Computed values

InGaZnO₄ in P2/m, P_{O} center, Ga and Zn ordered in rows, charge 0, spin 1/2, on the O site with 2 Ga and 2 Zn at a mean 2.03 Å, about Cs symmetry, nucleus: P with 2 Ga at 2.21 Å and 2 Zn at 2.22 to 2.42 Å, part of the defect and with the most spin; HSE06 (remark: this charge is never the stable one); atomic spin population (Voronoi partitioning) 0.582 electrons; site-projected net spin of s character (PAW sphere) 0.016 electrons; l = 1 component of the spin population in the atom's PAW sphere 0.356 electrons
dried a-SiO₂ substrate with strained Si exposed at the surface and free OH at 1.4 groups/nm², reaction GeCl4 → GeCl3* + Cl* (opening one of the surface's Si-O bonds), 1.45 nm² periodic slab model; HSE06-D3(BJ)//r²SCAN+rVV10 (remark: not checked against measurements; one patch of a glass that a learned potential made; the slab has a lower form); ΔE, separated reactants → adsorbed products -1.09 eV
gas-phase reaction Mo(O)Et4 → Mo(O)Et3 + Et; PBE0-D3(BJ); reaction enthalpy for bond cleavage at 298 K 127.4 kJ mol⁻¹; reaction entropy ΔSr (298 K, 1 bar) 229 J/(mol K)
disordered RuO2 layer on Ru(0001), with 3.8 OH per nm² (a model of ruthenium's native oxide) versus amorphous SiO2 with 4.1 OH per nm², initial uptake of HfCl4 after the inhibitor acetylacetone (enol) (100 Pa; a layer with a one-molecule gap in each cell wherever it stays), gas-phase precursor at a pressure of 10 Pa; transition-state theory on rev-vdW-DF2//r²SCAN+rVV10 (no better than guessing on published processes) (remark: this method missed its lab check on sticking probabilities; first steps on ideal surfaces, not a film's selectivity; one patch of a glass that a learned potential made; the slab has a lower form; this approach missed its lab check on selectivity; uptake on oxidised Ru is rough); lg of the uptake rate on surface-oxidised Ru relative to that on SiO₂, at 150 °C 0.1; lg of the uptake rate on surface-oxidised Ru relative to that on SiO₂, at 250 °C 0.4; lg of the uptake rate on surface-oxidised Ru relative to that on SiO₂, at 350 °C 1.0